Computed values

| Formula | System | Method | Remark | Total electron-impact ionization cross section at 10 eV [Å²] | Total electron-impact ionization cross section at 12 eV [Å²] | Total electron-impact ionization cross section at 15 eV [Å²] | Total electron-impact ionization cross section at 20 eV [Å²] | Total electron-impact ionization cross section at 30 eV [Å²] | Total electron-impact ionization cross section at 50 eV [Å²] |
|---|---|---|---|---|---|---|---|---|---|
| gaseous SeH(iPr) | name: hydrido(isopropyl)selenium | binary-encounter-Bethe (BEB) theory on G0W0 levels//ωB97X-D3(BJ) | not checked against measurements | 0.332 | 0.972 | 2.56 | 5.77 | 10.2 | 13.4 |